Calculated properties

## 4H-SiC, Ta at an interstitial site, 4H polytype, charge +2, spin 1/2, about Cs symmetry, nucleus: C with 3 Si at 1.84 to 1.93 Å and 1 Ta at 2.03 Å, 2.03 Å from the atom with the most spin
DD-PBE0 on HSE06 geometries results
¹³C Fermi contact term a: -6.71 MHz
anisotropic ¹³C HFC A_aniso (A∥ = A_iso + 2A_aniso): 9.18 MHz
net unpaired spin inside the atomic Voronoi polyhedron: 0.087 electrons

## diamond (C), substitutional Pt, charge -2, spin 1, about C3v symmetry, nucleus: C with 4 C at 1.52 to 1.55 Å, 3.94 Å from the atom with the most spin, mean of 6 alike
DD-PBE0 on HSE06 geometries results
remark: the ground state is unsure
¹³C Fermi contact term a: 22.7 MHz
anisotropic ¹³C HFC A_aniso (A∥ = A_iso + 2A_aniso): 1.52 MHz
net unpaired spin inside the atomic Voronoi polyhedron: 0.028 electrons